DFT results

ZnSe (F-43m) at a substitutional Ga doping level of 6.9×10²⁰ cm⁻³ (Zn-site dopant fraction x = 3.12%), periodic array of neutral dopants, at the undoped r2SCAN lattice, no spin-orbit coupling by TASK on r2SCAN geometries (remark: not checked against measurements; its carriers are neither clearly free nor bound) -> mean energy of the minority-spin Ga s level in the conduction band (above the valence band edge) 3.25 eV, bottom of the minority-spin Ga s level in the conduction band (above the valence band edge) 3.16 eV, top of the minority-spin Ga s level in the conduction band (above the valence band edge) 3.31 eV, filling of the minority-spin Ga s level in the conduction band 0.0 %, share on Ga of the minority-spin Ga s level in the conduction band 38 %